formula, symmetry, system, theory, remark, result
SrGa2Si2, P-3m1, "(11-20) surface, 8.4 Å film", sX-LDA, doubtful: the gap is so narrow that the bands may be crossed or inverted, calculated band gap 0.13 eV
orthorhombic Cu2LaSb2Se2O4, Fmmm, "point defect Ag_Cu, substitution level 1/6", r²SCAN+rVV10, "doubtful: the average over energy may be far from the value at the Fermi level itself, and can even change the other way", electronic density of states near the Fermi level (within about 0.4 eV) 0.258 states/eV per atom
tetragonal MgCs2Br4, I4/mmm, "(100) face, film thickness 5.4 Å", DFT-LDA, -, electron affinity (EA) 2.12 eV
orthorhombic VCuK2Se4, Fddd, "(100) face, film thickness 4.2 Å", hybrid DFT (HSE06), -, E_vac − E_VBM 4.91 eV
rhombohedral NiSc4CaO8, R3m, "neutral point defect Vac_Ca, supercell of 56 atoms", r²SCAN+rVV10, -, total spin magnetic moment of the cell 6 Bohr magnetons; largest single-site spin moment (m_max) 1.651 Bohr magnetons
orthorhombic Al5P2AsSb2, Imm2, "(100) face, film thickness 8.2 Å", hybrid DFT (HSE06), -, surface energy per unit area 0.71 J/m2
SrBi2O4, C2/m, "Ga substituting for Bi (site 2 of 2), 1 in 8", DFT-LDA, -, calculated largest spacing between adjacent energy levels near the Fermi level 2.636 eV; calculated occupied-unoccupied gap 2.636 eV
tetragonal InPd2Y2, P4/mbm, "point defect Li_Pd, substitution level 1/12", optPBE-vdW, -, electronic density of states near the Fermi level (within about 0.4 eV) 0.623 states/eV per atom
orthorhombic Sn2HfSiO8, Immm, -, optB86b-vdW, -, calculated largest spacing between adjacent energy levels near the Fermi level 2.272 eV; calculated occupied-unoccupied gap 2.272 eV
tetragonal CaLa2CBi, P4/mmm, "point defect B_C, doped with 16.7% boron", vdW-DF-cx, -, electronic density of states near the Fermi level (within about 0.4 eV) 0.570 states/eV per atom
orthorhombic MnMg2BaSe4, Cmcm, "neutral point defect Kr_i, supercell of 32 atoms", HSE03, -, calculated largest spacing between adjacent energy levels near the Fermi level 2.212 eV; calculated occupied-unoccupied gap 2.212 eV; total spin magnetic moment of the cell 0.000 Bohr magnetons; largest single-site spin moment (m_max) 4.400 Bohr magnetons
TiHfSSe3, -, "neutral point defect Vac_S in a sheet, supercell of 36 atoms", DFT (r2SCAN), -, out-of-plane distance between the outermost atoms 3.283 Å; average outward displacement of the defect's nearest neighbors 0.438 Å; max. displacement of host atoms 0.452 Å
hexagonal ZrO, P-62m, "(10-11) surface, 10.4 Å film", DFT (PBEsol), -, electronic density of states near the Fermi level (within about 0.2 eV) 0.270 states/eV per atom
monoclinic Al6Ag6Ca, C2/m, "neutral point defect Ca_Ag (site 1 of 3), 26 atoms per supercell, pure elements as reference", optPBE-vdW, doubtful: it includes the strain energy of another functional's geometry, E_f -0.94 eV
MoTa7, -, "(100)-oriented film, roughly 9 Å in thickness, corresponding to a {110} face of the cubic parent", DFT (PBEsol), -, electronic density of states near the Fermi level (within about 0.2 eV) 1.105 states/eV per atom
monoclinic AISe, C2/m, -, DFT (PBEsol), -, electronic density of states near the Fermi level (within about 0.4 eV) 0.361 states/eV per atom
Sn4Au, -, "(010)-oriented film, about 12 Å thick, with germanium in place of the outermost tin", hybrid DFT (HSE06), doubtful, electronic density of states near the Fermi level (within about 0.2 eV) 0.410 states/eV per atom
Cs2Rb2Na4SeS3, I4mm, -, MACE-MPA-0 (machine-learned potential), -, Voigt–Reuss–Hill shear modulus 11.35 GPa; Young's modulus E in the Hill approximation 29.06 GPa; Γ-point frequency of the computational cell's topmost phonon branch 210.3 cm^-1; formation energy referenced to the P4mm phases of CsRbNa2S2 and CsRbNa2Se2 1.824 meV atom⁻¹; Voigt-Reuss-Hill Poisson ratio ν_VRH 0.280; longitudinal wave velocity of the polycrystalline aggregate 3.431 km s⁻¹
tetragonal Mn2VNb, P4/mmm, "point defect Mg_Mn, doped with 25% magnesium", DFT-LDA, -, electronic density of states near the Fermi level (within about 0.4 eV) 0.840 states/eV per atom
Pt7Au2, P-31m, -, PET-MAD-S 1.6 (machine-learned potential), without LO-TO splitting, highest-frequency Γ mode without LO–TO splitting 148 cm^-1
tetragonal Lu2Ba3O6, I4/mmm, -, r²SCAN+rVV10, -, m_e* 1.13 m_0
monoclinic BiSbSSe2, Pm, -, DFT-LDA, -, bulk modulus 47 GPa
orthorhombic Ga3NiIr4Y2, C222, "point defect Zn_Ga (4-fold site), substitution level 1/9", HISS, -, electronic density of states near the Fermi level (within about 0.4 eV) 0.382 states/eV per atom
Sr5Ir3O12, P-62m, "Ru substituting for Ir, 1 in 6", DFT (r2SCAN), "doubtful: the cells may be in different spin or electronic states, so their differences needn't come from the stated change", electronic density of states near the Fermi level (within about 0.4 eV) 0.289 states/eV per atom